Zn2SnO4 (P4122) with Mo on 12.5% of the Sn sites (1.5×10²¹ cm⁻³), periodic array of neutral dopants, at the undoped r2SCAN lattice, no spin-orbit coupling | LAK on r2SCAN geometries (remark: not checked against measurements) | theoretical mean energy of the in-gap dopant band (majority spin, VBM = 0) 1.66 eV | theoretical lowest energy of the dopant-induced majority-spin band in the gap, referenced to the top of the valence band 1.56 eV | theoretical upper edge of the majority-spin impurity band in the gap, measured from the valence band maximum 1.76 eV | in-gap impurity band filling (majority spin) 100 % | degree of localisation on Mo of the majority-spin impurity band in the gap 72 % | in-gap IB weight on the NN atoms of Mo (majority spin, ↑) 17 %
AlAs (space group F-43m) doped with 3.4×10²⁰ cm⁻³ Ge occupying 1.56% of the As sublattice, periodic dopants in charge state q = 0, undoped lattice parameters from r2SCAN, w/o SOC | TASK on r2SCAN geometries (remark: not checked against measurements; its carriers are neither clearly free nor bound; the valence band edge is ill-defined) | theoretical mean energy of the in-gap dopant band (majority spin, VBM = 0) 0.08 eV | theoretical lowest energy of the dopant-induced majority-spin band in the gap, referenced to the top of the valence band 0.04 eV | theoretical upper edge of the majority-spin impurity band in the gap, measured from the valence band maximum 0.15 eV | in-gap impurity band filling (majority spin) 84 % | degree of localisation on Ge of the majority-spin impurity band in the gap 18 % | in-gap IB weight on the NN atoms of Ge (majority spin, ↑) 9 %
4H-SiC (P63mc) at a substitutional Mg doping level of 7.6×10²⁰/cm³ (1.56% of C lattice sites), periodic array of neutral dopants, hexagonal site beside 4 Si, at the undoped r2SCAN lattice, site symmetry m, no SOC | r2SCAN meta-GGA (remark: not checked against measurements; another form is close in energy, and other methods may prefer it) | theoretical mean energy of the in-gap dopant band (majority spin, VBM = 0) 1.43 eV | theoretical lowest energy of the dopant-induced majority-spin band in the gap, referenced to the top of the valence band 1.15 eV | theoretical upper edge of the majority-spin impurity band in the gap, measured from the valence band maximum 1.68 eV | in-gap impurity band filling (majority spin) 100 % | degree of localisation on Mg of the majority-spin impurity band in the gap 6 % | in-gap IB weight on the NN atoms of Mg (majority spin, ↑) 37 %